Calculated properties

[HSE06] Ti2CaO4 (Cmcm, #63): theoretical VBM–CBM gap = 2.02 eV
[r2SCANh] Zn16SiTe15 (I-43m): theoretical VBM–CBM gap = 0.00 eV